Calculated properties

- ReTiB (P-62m): r²SCAN ρ 11.31 g cm⁻³, formation energy with respect to competing phases 177 meV/atom, cohesive energy 6.73 eV atom⁻¹, density of states at the Fermi level 0.70 per eV per atom
- AlZrPt2 (P63/mmc), without spin polarization: r²SCAN ρ 12.30 g cm⁻³, cohesive energy 6.40 eV atom⁻¹, density of states at the Fermi level 0.568 per eV per atom
- La8P4Se3 (C2/m): r2SCAN+rVV10 ρ 5.55 g cm⁻³, formation energy with respect to competing phases 45 meV/atom, cohesive energy 5.65 eV atom⁻¹, density of states at the Fermi level 0.53 per eV per atom
- Na5BiO5 (C2/m): r²SCAN ρ 4.46 g cm⁻³, formation energy with respect to competing phases -24 meV/atom, cohesive energy 3.50 eV atom⁻¹
- MnMoHf (Imma): r²SCAN ρ 11.06 g cm⁻³, formation energy with respect to competing phases 44 meV/atom, cohesive energy 5.21 eV atom⁻¹, density of states at the Fermi level 0.61 per eV per atom
- AgBiW2O8 (C2/m): r²SCAN ρ 8.38 g cm⁻³, formation energy with respect to competing phases -6 meV/atom, cohesive energy 5.52 eV atom⁻¹
- Pd5ScSb (P4/mmm): r²SCAN ρ 9.67 g cm⁻³, formation energy with respect to competing phases -17 meV/atom, cohesive energy 4.58 eV atom⁻¹, density of states at the Fermi level 0.21 per eV per atom
- ThRh3B (Pm-3m): r²SCAN ρ 11.92 g cm⁻³, formation energy with respect to competing phases -30 meV/atom, cohesive energy 6.62 eV atom⁻¹, density of states at the Fermi level 0.08 per eV per atom